1. CuCoTiSe4 (copper cobalt titanium selenide) [#74]: PET-OMat-S (machine-learned potential) incompressibility 82 GPa